Simulation summary

At the r2SCAN+rVV10 level, a 4-atom In cluster on Mo(110), with half a layer of O in threefold hollows (2×1) (lowest flat-lying form) shows a shortest In-In bond length in the cluster of 3.05 Å, a shortest distance to a surface O atom of 2.38 Å, a Q<sub>Bader</sub> of the cluster of 1.50 e, a net Hirshfeld spin moment of the cluster of 0.0 Bohr magnetons and an adhesion energy of the cluster to the support, without cluster relaxation energy (positive = attractive) of 7.57 eV.

According to r2SCAN+rVV10, In_3 cluster on monolayer MoTe<sub>2</sub> (most stable flat-lying geometry) has a shortest In-In bond length in the cluster of 3.07 Å, a shortest distance to a surface Te atom of 2.94 Å, a Q<sub>Bader</sub> of the cluster of 0.58 e, a net Hirshfeld spin moment of the cluster of 0.5 Bohr magnetons and an adhesion energy of the cluster to the support, without cluster relaxation energy (positive = attractive) of 1.89 eV.

At the DFT-PBEsol level, an adsorbed indium cluster of 5 atoms on clean RuO<sub>2</sub>(110) (most stable three-dimensional or standing geometry) (remark: the slab's magnetism may be an artefact) shows a shortest In-In bond length in the cluster of 2.92 Å, a shortest distance to a surface O atom of 2.08 Å, a Q<sub>Bader</sub> of the cluster of 2.87 e, a net Hirshfeld spin moment of the cluster of 0.0 Bohr magnetons and an adhesion energy of the cluster to the support, without cluster relaxation energy (positive = attractive) of 7.95 eV.